| crystal | symmetry | method | volume [Å³/atom] |
|---|---|---|---|
| CuZnY2 | No. 225 | PW91 | 21.9 |